Within r2SCAN+rVV10, Br4 Pt1 in P2/c is found to have a heat of formation of -0.31 eV atom⁻¹. Experiment gives Br4 Pt1 (orthorhombic, Pbca) a formation enthalpy of -159 kJ/mol, or -0.33 eV/atom.